* Ba2TiSnO6 (Amm2, orthorhombic), uniaxially strained by +2.4% along [001], zero transverse strain: HSEsol theoretical minimum vertical band gap 4.020 eV
* CrPtS4 (P2/m, monoclinic), -0.75% axial strain in the [001] direction: rev-vdW-DF2 total magnetic moment per atom 0.40 Bohr magnetons per atom
* ordered NiGe0.25Si0.75 (R3, rhombohedral): SevenNet-l3i5 (machine-learned potential) atomic volume 11.9 Å^3/atom
* ordered AlAs0.2Sb0.8 (R3m, rhombohedral): WC average electron effective mass 0.11 m_0
* GeBi2Te4, two-dimensional structure: PBEsol ionization energy 5.16 eV
* Zn2CdSe3 (Cmc21): r2SCAN E_form -0.81 eV/atom
* InGaAl2Sb4 (Cm, monoclinic): PET-MAD-S 1.6 (machine-learned potential) GH 25.02 GPa, VRH-averaged elastic modulus E 63.93 GPa, isotropic Poisson ratio (VRH) 0.277, theoretical Vickers hardness (Hv, empirical model) 3.779 GPa, longitudinal acoustic velocity (polycrystalline average) 4.064 km s⁻¹, polycrystalline transverse sound velocity 2.256 km s⁻¹
* Bi2SeTe2, two-dimensional structure: LDA (remark: doubtful) ionization energy 5.93 eV